Calculated properties

DFT-r2SCAN gives In$_2$Ti$_2$O$_7$ (indium titanium oxide) in No. 12 (biaxial ε$_∥$ = -1%, (001) plane) an E$_{strain}$ of 2.056 meV atom⁻¹ and an avg. in-plane stress (+ = tension) of -2.194 GPa. PET-OMat-S (machine-learned potential) gives Pb4SrTe5 in R-3m (+1.6% biaxial strain in the (0001) plane) an E$_{strain}$ of 2.546 meV atom⁻¹ and an avg. in-plane stress (+ = tension) of 0.692 GPa.